PBEsol at r²SCAN's lattice run on C (space group Fd-3m), Ge on C's site next to O on C's site, charge 0, Cs symmetry, atom: the defect's O, with 2 C and 1 Ge as neighbours finished: highest local vibrational mode (LVM) frequency with only this atom allowed to move = 859 cm-1